DFT results

PET-OMAD-S (machine-learned potential) gives a gallium substitutional on tin ($\mathrm{Ga_{Sn}}$) (next to 6 S) in ZrSnS$_2$Te$_2$ (No. 156) (1 in 8) (remark: doubtful: it includes the strain energy of another functional's geometry) a substitution energy of 0.11 eV.
HSE06 predicts that a selenium substitutional on sulfur ($\mathrm{Se_{S}}$) in Sc$_2$BiS (No. 166) (1 in 7) has a substitution energy of 0.35 eV.